| Formula | Symmetry | System | Method | Remark | Result |
|---|---|---|---|---|---|
| theta-Al2O3 | C2/m | vacancy of O, on the O site with 3 Al neighbours at a mean 1.79 Å, net spin 1 μB at charge +1 and 0 μB at charge 0, in a metastable form at charge +1 | HSE06 | one charge is never the lowest (negative U); such values missed their lab check | E(q = +1, R_eq of q = 0) − E(q = +1, R_eq of q = +1) 1.52 eV; Huang–Rhys factor S for relaxation in charge state +1 from the geometry of charge state 0 29; effective vibrational energy ħΩ of the charge +1 state along the +1/0 configuration coordinate 45 meV; E(q = 0, R_eq of q = +1) − E(q = 0, R_eq of q = 0) 1.60 eV; Huang–Rhys factor S for relaxation in charge state 0 from the geometry of charge state +1 27; effective vibrational energy ħΩ of the charge 0 state along the +1/0 configuration coordinate 51 meV |
| Al(CH3)2Cl adsorbed on Al/Rh-terminated RhAl(110) precovered with 7.9 CH3 per nm² | - | 1.01 nm² cell | r2SCAN+rVV10//rev-vdW-DF2 | the same calculation in rev-vdW-DF2 missed its lab check on clean surfaces | chemisorption or physisorption energy (negative if bound) -0.73 eV |
| AbC/CbA-stacked HfSSe over HfSe₂ (S, Hf and Se planes from the bottom up) | - | sites lettered from the bottom, anions in capitals, strained to a common lattice | LDA | not checked against measurements; rough, as the gap is nearly or fully closed | stacking energy with respect to AbC AcB 49.83 meV per unit cell; vdW gap d_vdW (atomic plane to atomic plane) 3.436 Å; electrostatic potential step Δφ across the slab (vacuum above minus below) -98.4 mV |
| non-passivated (112̄0) surface of 4H-SiC | - | C atom (in C2H5Zn; bonded to 3 H and C) of reacted ZnEt2 (split into C2H5Zn (on C and Si) and C2H5 (on Si)), coverage 0.93 per nm² | PBEsol ΔSCF on r2SCAN+rVV10 geometries | its lab check passed, but had no case like this; other products may be lower | BE(C 1s) relative to E_vac of the surface prior to adsorption (single-line experimental calibration) 290.19 eV; C 1s binding energy shift relative to the substrate peak 2.09 eV |
| aqueous Si-O bond rupture in the Si(OH)₃-OSi(NH₂)₃ cluster model of Si oxynitride with F⁻ as the etching species | - | 3 further explicit waters, etchant at 1 mol/L, associative path | r2SCAN-D4/SMD//B3LYP-D4 | this method missed its lab check | free energy of activation ΔG_act (25 °C, max. rise from reactants or any prior minimum) 49.2 kJ/mol; log10 of the per-bond transition state theory rate in s⁻¹ at 25 °C in 1 M etchant 4.2 |
| amorphous mixed oxide of indium, gallium and zinc in the atomic proportions 1:3:2 | - | O atom (bonded to 2 Ga and 1 Zn; 3.29 Å from the defect) at interstitial H (charge -1; as H on metal; nearest metals Zn at 1.7 Å, Zn at 1.7 Å, Ga at 2.6 Å, Ga at 3.0 Å and Zn at 3.6 Å) | LAK on r2SCAN geometries | such values missed their lab check; a learned potential made the glass; usually not the lowest form at this charge | C_Q (e²qQ/h) of ¹⁷O 3.74 MHz |
| α-cristobalite SiO₂(101) with a single-silanol density of 4.9 nm⁻² | - | band of the Si-O stretch of OH bonded to Hf and Si (one mode per cell) at the reacting site after the step O-SiMe3* + HfCl4 → O-HfCl3* + SiMe3Cl (earlier: SiMe3(NMe2) binds at O-H and loses NMe2 as HNMe2), 1.6 nm² cell | r2SCAN+rVV10 | not checked against measurements; the product may have lower forms; less sure, as it couples to atoms that were held | out-of-plane IR intensity per cell 30 km/mol |
| amorphous gallium zinc oxide with an atomic Ga:Zn ratio of 5:1 | - | O atom (neighbours Ga at 1.87 Å (which has 4 O), Ga at 1.88 Å (5 O), Ga at 1.98 Å (4 O); 2.66 Å from the defect) at interstitial H (charge -1; as H on metal; nearest metals Ga at 1.5 Å, Ga at 2.4 Å, Ga at 2.6 Å, Ga at 3.0 Å and Ga at 3.1 Å) | HSE06 ΔSCF on r2SCAN geometries | not checked against measurements; a learned potential made the glass; usually not the lowest form at this charge; without the cell's charged background, about 0.2 eV higher per unit of positive charge | ΔBE(O 1s) relative to the O mean in the defect-free film -0.61 eV |
| the reaction SiI2CH3* → CH3* + SiI2* on Si/Ti-terminated C54-TiSi2(131) (axes a < b < c) | - | - | RPBE//rev-vdW-DF2 | not checked against measurements | ΔE_rxn (species adsorbed separately) 0.65 eV |
| diffusion of the pair of substitutional As and a vacancy on Si sites along the coincidence interface of tetragonal MoSi2(110) with Ti-terminated TiN(111) | - | matched at 4:9 surface cells, rotated by 0.1°, TiN strained by 0.9% and 0.6% | RPBE | the same calculation in r2SCAN missed its lab check; an idealized interface | migration energy along [1̄11] 2.26 eV; in-plane diffusion barrier normal to [1̄11] 2.26 eV; lowest activation energy for migration along the boundary minus that in the bulk 1.44 eV; migration barrier in the easiest direction minus the bulk's, plus the segregation energy 0.29 eV |
| disilicon dinitride oxide | Cmc2₁, orthorhombic | N vacancy defect neighboring Al substituting for Si, in its lowest form at each charge | DD-r2SCAN | not checked against measurements | minimum principal component of the elastic dipole tensor for q = 0 (positive = expansive) -7.0 eV; median of the three elastic dipole tensor eigenvalues for the defect with charge 0 (positive when the crystal tends to expand) 0.5 eV; largest principal value of the elastic dipole tensor in charge state 0 (positive for lattice expansion) 5.9 eV |
| ZrN | Fm-3m | O trapped at a vacancy of Zr | PBEsol on rescaled r2SCAN geometries | not checked against measurements; a site further from the vacancy may bind it more | log10 of the vacancy concentration per host atom required to trap 50% of the O at 100 °C -3.3; log10 of the vacancy concentration per host atom required to trap 50% of the O at 400 °C -2.3; log10 of the vacancy concentration per host atom required to trap 50% of the O at 800 °C -1.9 |